First-principles data

With r2SCAN+D3(BJ), we obtain for ZrSeTe in P63mc (on the lattice of MoSeTe) a nearest-neighbor distance averaged over all atoms of 2.700 Å and an average nearest-neighbor distance at the 6-coordinate Zr site of 2.750 Å.

With DFT (PBEsol), we obtain for a 2D sheet of MoO3 (molybdenum oxide) (-1.2% biaxial strain in its plane) a nearest-neighbor distance averaged over all atoms of 1.758 Å, a thickness d from the bottommost to the topmost atom of 6.364 Å, a shortest Mo nearest-neighbour distance of 1.672 Å and a d_max from Mo to its first coordination shell of 2.070 Å.

Calculations on Ge3Si3N8 in R3 (+1% biaxial strain in the (0001) plane, other dimensions held) with DFT (PBE) yield a nearest-neighbor distance averaged over all atoms of 1.787 Å, a shortest N nearest-neighbour distance of 1.751 Å and a d_max from N to its first coordination shell of 1.887 Å.

With DFT (PBE), we obtain for Nb2CO in P-6m2 (+3% shear strain between [11-20] and [1-100]) a nearest-neighbor distance averaged over all atoms of 2.240 Å, a shortest O nearest-neighbour distance of 2.288 Å and a d_max from O to its first coordination shell of 2.315 Å.

Calculations on L12 PtCu3 with DFT (PBE) yield a nearest-neighbor distance averaged over all atoms of 2.636 Å, an a-axis length of 3.728 Å and an average nearest-neighbor distance at the 12-coordinate Cu site of 2.636 Å. In experiments on it, a = 3.682 Å (ordered Cu3Au type).

Calculations on NbHg in Pmma (on the lattice of NbRh) with r2SCAN meta-GGA yield a nearest-neighbor distance averaged over all atoms of 2.755 Å and an average nearest-neighbor distance at the 12-coordinate Hg site of 2.815 Å.

With DFT (PBEsol), we obtain for Ag3Cu3Sn2 in Pm (+1.5% biaxial strain in the (001) plane, other dimensions held) a nearest-neighbor distance averaged over all atoms of 2.701 Å, a shortest Sn nearest-neighbour distance of 2.705 Å and a d_max from Sn to its first coordination shell of 3.278 Å.

With DFT (PBEsol), we obtain for a 2D sheet of VZrPTe2 a nearest-neighbor distance averaged over all atoms of 2.581 Å, a thickness d from the bottommost to the topmost atom of 6.362 Å, an a-axis length of 3.612 Å and an average nearest-neighbor distance at the 6-coordinate V site of 2.548 Å.

Calculations on a 2D sheet of Ge2S3Se with DFT-LDA yield a nearest-neighbor distance averaged over all atoms of 2.411 Å, a thickness d from the bottommost to the topmost atom of 2.921 Å, an a-axis length of 3.413 Å, a cell parameter along the b axis of 5.914 Å and an average nearest-neighbor distance at the 6-coordinate Ge site of 2.427 Å.

With DFT (PBE), we obtain for Hf3TiN4 (hafnium titanium nitride) in C2/m (+1.5% biaxial strain in the (010) plane, other dimensions held) a nearest-neighbor distance averaged over all atoms of 2.244 Å, a shortest Hf nearest-neighbour distance of 2.238 Å and a d_max from Hf to its first coordination shell of 2.332 Å.

Calculations on SrAl2Si2 in P-3m1 (+3% biaxial strain in the (0001) plane, other dimensions held) with DFT (PBE) yield a nearest-neighbor distance averaged over all atoms of 2.726 Å, a shortest Sr nearest-neighbour distance of 3.247 Å and a d_max from Sr to its first coordination shell of 3.247 Å.

Calculations on the Ag-Pt compound Ag3Pt in Pm-3m (on the lattice of Ag3In) with DFT (PBE) yield a nearest-neighbor distance averaged over all atoms of 2.996 Å and an average nearest-neighbor distance at the 12-coordinate Pt site of 2.996 Å.

With DFT (PBE), we obtain for SrCN2 in R-3m (on the lattice of CaCN2) a nearest-neighbor distance averaged over all atoms of 1.541 Å and an average nearest-neighbor distance at the 6-coordinate Sr site of 2.487 Å.

With DFT (PBEsol), we obtain for TiSiC2 in P63mc (on the lattice of HfSiC2) a nearest-neighbor distance averaged over all atoms of 2.003 Å and an average nearest-neighbor distance at the 4-coordinate Ti site of 2.083 Å.

With DFT (PBE), we obtain for KSrBr3 (potassium strontium bromide) in P4/mbm (on the lattice of KSrCl3) a nearest-neighbor distance averaged over all atoms of 2.970 Å and an average nearest-neighbor distance at the 2-coordinate Br site of 2.889 Å.

With DFT (PBE), we obtain for Sr2ZrTiO6 (strontium zirconium titanium oxide) in P4mm (on the lattice of Ba2ZrTiO6) a nearest-neighbor distance averaged over all atoms of 2.106 Å and an average nearest-neighbor distance at the 12-coordinate Sr site of 2.947 Å.

With DFT (PBEsol), we obtain for SnSi11 (tin silicide) in Cm (on the lattice of GeSi11) a nearest-neighbor distance averaged over all atoms of 2.335 Å and an average nearest-neighbor distance at the 4-coordinate Sn site of 2.497 Å.

Calculations on HfSnS4 (hafnium tin sulfide) in P21/m (on the lattice of HfTiS4) with DFT (PBEsol) yield a nearest-neighbor distance averaged over all atoms of 2.521 Å and an average nearest-neighbor distance at the 7-coordinate Sn site of 2.608 Å.

With DFT (PBE), we obtain for MgNi2AgGe2 (magnesium nickel silver germanide) in Pmn21 (+1.12% shear strain between [100] and [010]) a nearest-neighbor distance averaged over all atoms of 2.514 Å, a shortest Ag nearest-neighbour distance of 2.766 Å and a d_max from Ag to its first coordination shell of 3.526 Å.

With DFT (PBEsol), we obtain for ScAlN2 in R3m (+1.5% biaxial strain in the (10-10) plane, other dimensions held) a nearest-neighbor distance averaged over all atoms of 1.965 Å, a shortest N nearest-neighbour distance of 1.919 Å and a d_max from N to its first coordination shell of 2.152 Å.

Calculations on a 2D sheet of WSSe (+1.5% biaxial strain in its plane) with DFT (PBEsol) yield a nearest-neighbor distance averaged over all atoms of 2.453 Å, a thickness d from the bottommost to the topmost atom of 3.208 Å, a shortest S nearest-neighbour distance of 2.415 Å and a d_max from S to its first coordination shell of 2.415 Å.

With DFT (PBE), we obtain for CsRbSnBr2Cl4 in I-4m2 (+4.5% shear strain between [100] and [001]) a nearest-neighbor distance averaged over all atoms of 2.795 Å, a shortest Cl nearest-neighbour distance of 2.484 Å and a d_max from Cl to its first coordination shell of 2.485 Å.

With DFT (PBE), we obtain for KTi2TaO6 in P4mm (on the lattice of KSc2TaO6) a nearest-neighbor distance averaged over all atoms of 2.010 Å and an average Ti-site bond length (first coordination sphere) of 2.038 Å.

Calculations on a 2D sheet of CaCl2 (calcium chloride) (-1.5% uniaxial strain in its plane, at right angles to a shortest lattice vector) with DFT (PBEsol) yield a nearest-neighbor distance averaged over all atoms of 2.710 Å, a thickness d from the bottommost to the topmost atom of 2.808 Å, a shortest Cl nearest-neighbour distance of 2.710 Å, a d_max from Cl to its first coordination shell of 2.723 Å and an in-plane strain perpendicular to the loading direction of 0.338 %.